Simulation summary

Formula & Space group & System & Theory & Remark & Work function [eV] & measured \\
\hline
NbV4Mn5 & P4/mmm & (101) surface, 11.3 Å film & r2SCAN meta-GGA & - & 3.9 & - \\
Ru$_{2}$Ir$_{3}$Zn(110) surface & P4/mmm & d$_{slab}$ = 11.5 Å & vdW-DF & - & 4.7 & - \\
RuIr3Co & C2/m & (001) surface, 10.1 Å film & r2SCAN meta-GGA & doubtful & 5.2 & - \\
CrPd$_{2}$Au$_{6}$(001) surface & C2/m & d$_{slab}$ = 12.1 Å & HSE06 hybrid DFT & not the ground state & 5.1 & - \\
Sc$_{3}$RhPd$_{2}$Ga$_{3}$(10$\bar{1}$0) surface & P$\bar{6}$2m & d$_{slab}$ = 12.6 Å & DFT (PBEsol) & - & 3.9 & - \\
Cr2MnZnF8 & C2/m & (100) surface, 10.2 Å film & r2SCAN meta-GGA & not the ground state; doubtful & 3.1 & - \\
hcp Sn(0001) surface & P6$_{3}$/mmc & d$_{slab}$ = 21.3 Å & DFT (PBEsol) & - & 4.0 & Sn (I41/amd): work function 4.35 eV \\
WSe$_{2}$ & - & Ta on the W site (Ta$_{W}$) in a sheet, substituted fraction x = 1/12 & DFT-LDA & doubtful & 5.5 & - \\
MgScNi(10$\bar{1}$0) surface & P$\bar{6}$2m & d$_{slab}$ = 12.1 Å & r2SCAN+rVV10 & - & 3.5 & - \\
HfTi$_{3}$Mn$_{2}$(110) surface & P4/mmm & d$_{slab}$ = 8.5 Å & DFT (PBEsol) & - & 4.4 & - \\
CaRuP(101) surface & P4/nmm & d$_{slab}$ = 10.4 Å & MS-PBEl & doubtful: the cells may differ in a second way, such as a distortion that only some of them made, so their differences needn't come from the stated change & 3.2 & - \\
Nb3B4 & Immm & (100) surface, 7.8 Å film & DFT (PBEsol) & - & 4.1 & Nb3B4 (Immm): work function 3.89 eV (298 K) \\
Sc2ZnAl3 & P63/mmc & (10-10) surface, 9.2 Å film & DFT (PBEsol) & - & 3.7 & - \\
La$_{3}$Pd$_{2}$Sn$_{4}$(010) surface & C2/m & d$_{slab}$ = 4.7 Å & DFT (PBEsol) & - & 3.0 & - \\
NbPt$_{2}$(110) surface & Immm & d$_{slab}$ = 4.6 Å & r2SCAN meta-GGA & - & 4.7 & - \\
PdCu$_{5}$Zn$_{6}$(010) surface & Cmmm & d$_{slab}$ = 17.2 Å & HSE06 hybrid DFT & - & 4.3 & - \\
LaAsP & P21/c & (110) surface, 10.1 Å film & HLE17 & - & 4.5 & - \\
WMo & - & (100) film, about 8 Å thick, with Ru for the outermost Mo & DFT-LDA & - & 4.5 & - \\
Ba$_{2}$AuCu & - & thin film exposing the (11$\bar{2}$0) face, ca. 9 Å thick, outermost gold exchanged for platinum & r2SCAN meta-GGA & - & 2.5 & - \\
Hf$_{2}$InC(11$\bar{2}$0) surface & R3m & d$_{slab}$ = 4.9 Å & vdW-DF & - & 3.4 & - \\
LiZrPtGa(110) surface & F$\bar{4}$3m & d$_{slab}$ = 6.7 Å & HSE12 & - & 3.4 & - \\
BaCu$_{2}$Si(100) surface & Pmmn & d$_{slab}$ = 4.2 Å & DFT (PBEsol) & - & 3.1 & - \\
W$_{5}$Ag$_{3}$(100) surface & Immm & d$_{slab}$ = 8.3 Å & HSE06 hybrid DFT & - & 4.0 & - \\
HfNbS$_{2}$Te$_{2}$ & P2/m & atomically thin sheet, 1 monolayer & rVV10 & - & 4.8 & - \\